{"compound": "LaSiO", "space_group": "R-3m", "method": "LDA", "bulk modulus B_0 [GPa]": 98}
{"compound": "Ta10Ga5GeC2", "space_group": "P1", "method": "r²SCAN", "bulk modulus B_0 [GPa]": 185}
{"compound": "NiMn2F6", "space_group": "R3, no. 146", "method": "r2SCAN+U", "bulk modulus B_0 [GPa]": 52}
{"compound": "YAlB4", "space_group": "Pbam, no. 55", "method": "r2SCAN+rVV10", "bulk modulus B_0 [GPa]": 184}
{"compound": "OsTe2", "space_group": "Pnnm", "method": "r2SCAN+rVV10", "bulk modulus B_0 [GPa]": 135}
{"compound": "Mo2S", "space_group": "P4/nmm, no. 129", "method": "r²SCAN", "bulk modulus B_0 [GPa]": 73}
{"compound": "Ir3Sn2Ge", "space_group": "P-62m, no. 189", "method": "r²SCAN", "bulk modulus B_0 [GPa]": 182}
{"compound": "CoGaAl", "space_group": "Pnma", "method": "r²SCAN", "bulk modulus B_0 [GPa]": 115}
{"compound": "KNb3C2S2", "space_group": "P63/mmc, no. 194", "method": "r²SCAN", "bulk modulus B_0 [GPa]": 133}
{"compound": "Ni6Si2B", "space_group": "P-62m", "method": "GGA-PBEsol", "bulk modulus B_0 [GPa]": 237}
{"compound": "ScPtZn", "space_group": "Cmcm, no. 63", "method": "r²SCAN", "bulk modulus B_0 [GPa]": 133}
{"compound": "Li2FeRhO4", "space_group": "Imma, no. 74", "method": "r2SCAN+U", "bulk modulus B_0 [GPa]": 134}
{"compound": "Cs4Mg7Ge6Sb10", "space_group": "R3c", "method": "r2SCAN+rVV10", "bulk modulus B_0 [GPa]": 38}
{"compound": "Ta3NbMo2C2N4", "space_group": "Amm2, no. 38", "method": "r²SCAN", "bulk modulus B_0 [GPa]": 354}
{"compound": "Ru4OsGa5Al5", "space_group": "I4", "method": "r²SCAN", "bulk modulus B_0 [GPa]": 188}
{"compound": "PtVO4", "space_group": "Pc", "method": "r2SCAN+U", "bulk modulus B_0 [GPa]": 240}